With DFT-PBEsol, we obtain for TiV$_{2}$ (Fd-3m, no. 227) a formation energy of 0.09 eV per atom.

With DFT-PBEsol, we obtain for ordered Sn$_{0.125}$Si$_{0.875}$C (Cm, no. 8) (shear strain of +1.5% between the [001] and [010] directions) a mean electron effective mass of 0.35 electron masses.

Calculations on β-quartz GeO2 (P6222) with DFT-HSE06 yield a theoretical smallest direct gap of 5.225 eV. As measured, GeO2 (rutile, P42/mnm) has a band gap of 4.6 eV.

With DFT-PBE, we obtain for YbMg$_{2}$Bi$_{2}$ (P-3m1, no. 164) ((0001) biaxial strain, ε = -2.4%) a lowest optical phonon at the zone centre (negative if imaginary) of 58.18 cm⁻¹.